Cs3Na2Ti8O18 (Pm) / r2SCAN / ΔE_f -2.99 eV/atom
Ti5Re4Hg3 (P4/mmm) / r²SCAN+rVV10 / ΔE_f -0.31 eV/atom
La2ON (R-3m) / r2SCAN / ΔE_f -2.38 eV/atom
La2AlN3 (C2/c) / r2SCAN / ΔE_f -1.58 eV/atom
ordered Ge0.875Si0.125O2 (Pmmm) / r2SCAN / ΔE_f -1.94 eV/atom
ZrCu2Si2 (I4/mmm) / r2SCAN / ΔE_f -0.50 eV/atom
IrSiAsP (P21) / r2SCAN / ΔE_f -0.55 eV/atom
NaLiAl3SbTe4 (Pm) / r²SCAN+rVV10 / ΔE_f -0.68 eV/atom